crystal & system & theory & remark & ¹¹⁵In C_Q [MHz] \\
\hline
low-density amorphous InGaZnO4 (5.24 g/cm³) & In atom (bonded to 5 O; to 6 O without the defect; 3.59 Å from the defect) at an O vacancy holding one H (charge +1; as H on metal; the missing O was bonded to 2 Ga and 1 Zn; nearest metals Ga at 1.8 Å, Ga at 2.1 Å, Zn at 2.7 Å, In at 3.6 Å and In at 3.9 Å) & HSE06 on r2SCAN geometries & such values missed their lab check, which had only other elements; a learned potential made the glass & -326 \\